DFT results

- CaSO4 (calcium sulphate) (F-43m), (110) surface plane, 9.0 Å film: r2SCAN meta-GGA ionization potential (IP) 7.0 eV
- AlGaN2 (100) (P-4m2), 11.0 Å film: GGA-PBE ionization potential (IP) 5.5 eV